crystal & space group & system & functional & DOS near E$_F$ (about ±0.4 eV) [states/eV per atom] \\
\hline
AuZnGe & F-43m & Cd substituting for Au, 1 in 8 & HSE06 & 0.246 \\